compound, space group, case, functional, result
cubic CuGa5O8, F-43m, "neutral oxygen monovacancy (next to 1 Cu and 3 Ga), 28 atoms per supercell", PBEsol, density of states within about 0.4 eV of the Fermi energy 0.239 states/eV per atom; total spin moment ms of the cell 0.000 Bohr magnetons; highest spin moment of any atom 0.000 Bohr magnetons
monoclinic Mg2La3In4, C2/m, "neutral lanthanum monovacancy (site 2 of 2), 36 atoms per supercell", optPBE-vdW, density of states within about 0.4 eV of the Fermi energy 0.717 states/eV per atom
monoclinic Ge5Si4C, Cm, "neutral silicon self-interstitial, 30 atoms per supercell", BEEF-vdW, density of states within about 0.4 eV of the Fermi energy 0.125 states/eV per atom
LaPdMnGe2, I-4m2, "neutral Pd-on-Ge antisite, 25-atom cell", r²SCAN, density of states within about 0.4 eV of the Fermi energy 0.418 states/eV per atom; spin polarization near the Fermi level 11.63 %; total spin moment ms of the cell 20.32 Bohr magnetons; highest spin moment of any atom 4.071 Bohr magnetons
cubic AgIn3, Pm-3m, "tin substituting for indium (10-fold site), substitution level 1/18", PBEsol, density of states within about 0.4 eV of the Fermi energy 0.390 states/eV per atom
tetragonal CaPd6Bi, P4/mmm, "strontium substituting for calcium, substitution level 1/4", PBEsol, density of states within about 0.4 eV of the Fermi energy 0.539 states/eV per atom
Ti2Co3Ga, P-3m1, -, r²SCAN, density of states within about 0.4 eV of the Fermi energy 0.357 states/eV per atom; spin polarization near the Fermi level 76.62 %; highest spin moment of any atom 1.223 Bohr magnetons
monoclinic Hf2Pt2Se5Te3, Pm, "neutral platinum monovacancy (next to 3 Se and 3 Te), 24 atoms per supercell", HSE06+D3(BJ), density of states within about 0.4 eV of the Fermi energy 0.176 states/eV per atom
orthorhombic Ru3PtAl4, Pmmm, "silicon substituting for aluminum (next to 6 Al and 8 Ru), substitution level 1/16", r²SCAN, density of states within about 0.4 eV of the Fermi energy 0.438 states/eV per atom
W5Mo2C7, P-6m2, -, LDA, density of states within about 0.4 eV of the Fermi energy 0.183 states/eV per atom
tetragonal Mo2RuNi, P4/mmm, "copper substituting for nickel, substitution level 1/8", r2SCAN+rVV10, density of states within about 0.4 eV of the Fermi energy 0.632 states/eV per atom
SrCaZn2Sn2, P3m1, "Ba substituting for Sr, 1 in 4", vdW-DF2, density of states within about 0.4 eV of the Fermi energy 0.199 states/eV per atom
CdZrBi, P4/nmm, -, r²SCAN, density of states within about 0.4 eV of the Fermi energy 0.463 states/eV per atom
LaNi2Si2, P4/nmm, "neutral La vacancy, 30-atom cell", rVV10, density of states within about 0.4 eV of the Fermi energy 0.620 states/eV per atom
tetragonal PdTl2, I4/mcm, "cadmium substituting for palladium, substitution level 1/8", LDA, density of states within about 0.4 eV of the Fermi energy 0.441 states/eV per atom
monoclinic WP2, C2/m, "chlorine substituting for phosphorus (8-fold site), Cl doping level: 4.17%", HSE06, density of states within about 0.4 eV of the Fermi energy 0.199 states/eV per atom
monoclinic CaTaNb2O8, Cm, -, mBEEF, density of states within about 0.4 eV of the Fermi energy 0.254 states/eV per atom
Zr6BiSb, Pm-3, "Cd substituting for Bi, 1 in 4", HISS, density of states within about 0.4 eV of the Fermi energy 0.971 states/eV per atom
orthorhombic IrPt2Al3, Fmmm, "germanium substituting for aluminum (next to 4 Al, 2 Ir and 6 Pt), substitution level 1/12", r²SCAN, density of states within about 0.4 eV of the Fermi energy 0.231 states/eV per atom
HfSi2, C2/c, "In substituting for Hf, 1 in 10", PBEsol, density of states within about 0.4 eV of the Fermi energy 0.292 states/eV per atom
tetragonal SnGe2, I-4m2, -, HISS, density of states within about 0.4 eV of the Fermi energy 0.011 states/eV per atom
tetragonal Cu3AsTe4, I-42m, "germanium substituting for arsenic, substitution level 1/4", r2SCAN+SOC, density of states within about 0.4 eV of the Fermi energy 0.352 states/eV per atom
hexagonal V4C2PS, P-6m2, "neutral sulfur monovacancy, 32 atoms per supercell", PBEsol, density of states within about 0.4 eV of the Fermi energy 0.558 states/eV per atom
trigonal Mo3VSe3Te5, P3m1, -, rVV10, density of states within about 0.4 eV of the Fermi energy 0.193 states/eV per atom; spin polarization near the Fermi level -19.88 %; highest spin moment of any atom 0.882 Bohr magnetons
trigonal TaW3SSe7, P3m1, "neutral selenium monovacancy (site 6 of 7), 36 atoms per supercell", r2SCAN+SOC, density of states within about 0.4 eV of the Fermi energy 0.200 states/eV per atom
orthorhombic Ca5Bi3O, Fmmm, "arsenic substituting for bismuth (9-fold site), substitution level 1/12", HSE06, density of states within about 0.4 eV of the Fermi energy 0.168 states/eV per atom
tetragonal Co3CuAl2, P4mm, -, r²SCAN, density of states within about 0.4 eV of the Fermi energy 0.633 states/eV per atom; spin polarization near the Fermi level -35.52 %; highest spin moment of any atom 1.682 Bohr magnetons
Ta2NbNi3Al6, Cm, "neutral Ni vacancy (next to 4 Al, 3 Ni and 4 Ta), 36-atom cell", r²SCAN, density of states within about 0.4 eV of the Fermi energy 0.614 states/eV per atom
cubic UAs, Fm-3m, "zinc substituting for arsenic, substitution level 1/16", r²SCAN, density of states within about 0.4 eV of the Fermi energy 1.351 states/eV per atom; spin polarization near the Fermi level 61.61 %; highest spin moment of any atom 2.338 Bohr magnetons
orthorhombic Sr5Si2As, Fmmm, "antimony substituting for arsenic, substitution level 1/4", r2SCAN+SOC, density of states within about 0.4 eV of the Fermi energy 0.302 states/eV per atom
CaCu4Al8, C2/m, "Hg substituting for Al (14-fold site), 1 in 16", r²SCAN, density of states within about 0.4 eV of the Fermi energy 0.217 states/eV per atom
rhombohedral Y2Fe3Al, R-3m, "neutral iron antisite on the aluminum site, 24 atoms per supercell", LDA, density of states within about 0.4 eV of the Fermi energy 1.161 states/eV per atom; spin polarization near the Fermi level -38.97 %; highest spin moment of any atom 1.869 Bohr magnetons